Simulation summary

Calculations on an O atom (bonded to 2 Ga and 1 Zn at 1.83 to 1.89 Å) in amorphous InGaZnO4 of low density (5.24 g/cm³) (defect-free, quenched sample 4) with HSE06 on r2SCAN geometries (remark: such values missed their lab check; a learned potential made the glass) yield a ¹⁷O quadrupole coupling constant (C_Q) of 4.90 MHz. With rev-vdW-DF2, we obtain for the CHC(CF3)O/Ir(211) adsorption system (remark: this method missed its lab check) a formation energy relative to CH4(g), H2O(g), HF(g) and H2(g) of 4.09 eV.